Simulation summary

1. Al substituting for Co at the coincidence interface of CoAl(110) with Si-terminated 3C-SiC(111), one antisite atom per 0.90 nm², matched at 8:11 surface cells, rotated by 12.4°, SiC strained by 3.1% and -3.3%: RPBE (remark: the same calculation in r2SCAN missed its lab check; an idealized interface, with no sites tried inside the SiC; the host has moments that may be an artifact; the interface was relaxed in a higher electronic state; includes a transfer of charge that parted faces wouldn't have) negative of the Rice–Wang embrittling potency for an antisite atom on the SiC fracture surface -1.27 eV